DFT results

- GeSi (space group No. 187): r2SCAN shifted to the HSE06 gap n_∞ 3.48, ion-clamped dielectric constant 12.1, refractive index at 589 nm 4.06, optical anisotropy Δn in the long-wavelength limit 0.148, Δn at 589 nm 0.291, direct absorption onset at α = 1 μm⁻¹ 2.30 eV
- Ca₃AgGa₂ (space group No. 65): r2SCAN K_0 42 GPa
- Au6Zn5 (space group Immm): r2SCAN shortest Au–Zn bond length 2.62 Å
- Y2ScInC (space group P4/mmm): r2SCAN σ_abs/V for a small spherical nanoparticle in water at λ = 400–700 nm 13 μm²/μm³, σ_abs/V for a small spherical nanoparticle in water at λ = 700–1350 nm 4.2 μm²/μm³
- Li₁₃P₄N₁₀Cl₃ (space group No. 225): r2SCAN enthalpy of formation -1.1 eV atom⁻¹
- KSnSb (space group No. 186), 119Sn Mössbauer parameters: r2SCAN+rVV10 isomeric shift of Sn referred to CaSnO₃ or SnO₂ 2.40 mm/s, electric quadrupole splitting at the tin nucleus 1.14 mm/s, V_zz at the Sn nucleus -13.8 ×10²¹ V/m², Sn quadrupolar asymmetry parameter η_Q 0.00
- W2Rh3Ir3 (space group Pm): r2SCAN reflectivity for light of wavelength 450 nm 63 %, reflectivity for light of wavelength 550 nm 61 %, reflectivity for light of wavelength 633 nm 60 %, reflectivity for light of wavelength 650 nm 59 %
- Pt₂CuAu₆ (space group No. 12): r2SCAN real part of the dielectric function at 633 nm -8.7, optical dielectric constant (imaginary part, 633 nm) 17
- olivine-type cadmium orthogermanate (space group No. 62): r2SCAN electron effective mass along the c axis 0.25 m₀, electron effective mass along the b axis 0.27 m₀, electron m* (∥ a) 0.28 m₀; vs expt.: Cd2GeO4 (amorphous): electron mass 0.33 m_e
- Sr6Ga2N (space group Fm-3m): r2SCAN C11 40.9 GPa, C12 18.3 GPa, C44 23.1 GPa
- NiB (space group P212121): r2SCAN imaginary part of the interband dielectric function at 0.5 eV 99, imaginary part of the interband dielectric function at 0.75 eV 51, imaginary part of the interband dielectric function at 1 eV 35, imaginary part of the interband dielectric function at 1.25 eV 29, imaginary part of the interband dielectric function at 1.5 eV 23, imaginary part of the interband dielectric function at 2 eV 18
- Cu₄HfTe₄ (space group No. 121): r2SCAN electronic band gap at the r2SCAN level without SOC 1.39 eV
- CoSb2F8 (space group C2/m): HSE06 theoretical band gap 4.6 eV
- Ca2S (space group R-3m): r2SCAN+rVV10 shortest Ca–S bond length 2.82 Å, Ca–Ca nearest-neighbor distance 3.95 Å
- Rb₃Sc₂TiSe₆ (space group No. 12): HSE06 theoretical E_g (direct) 2.11 eV
- V2GeC (space group R3m): r2SCAN K_0 201 GPa; vs expt.: V2GeC (MAX phase, P63/mmc): bulk modulus 165 GPa
- TaNb2Fe (space group I4/mmm): r2SCAN partial DOS of Ta 5d states at E_F per eV and Ta atom 0.58, partial DOS of Nb 4d states at E_F per eV and Nb atom 0.66, partial DOS of Fe 3d states at E_F per eV and Fe atom 0.53
- Sr₂Sn (space group No. 225): r2SCAN electron effective mass m* 0.60 m₀
- Nb₅N₆ (space group No. 193): r2SCAN worst-axis resistivity scaling figure of merit ρ_0 × λ 20.8 ×10⁻¹⁶ Ω m²
- BaInCl₃ (space group No. 11): r2SCAN+rVV10 magnitude of the In quadrupole coupling constant 47.9 MHz, highest In NQR frequency 7.75 MHz
- ScCu4Ag (space group F-43m): r2SCAN average partial charge on scandium by Bader partitioning 1.61 e, average partial charge on copper by Bader partitioning -0.30 e, average partial charge on silver by Bader partitioning -0.41 e
- La₂NbRh₃As₄ (space group No. 115): r2SCAN μ_0M 0.053 T, P(E_F) 23 %
- Pa₂PoO₇ (space group No. 166): r2SCAN shortest Pa–O bond length 2.09 Å, shortest Po–O bond length 2.32 Å
- Nb₄SiC₂As (space group No. 187): r2SCAN real part of the dielectric function at 633 nm -1.7, optical dielectric constant (imaginary part, 633 nm) 21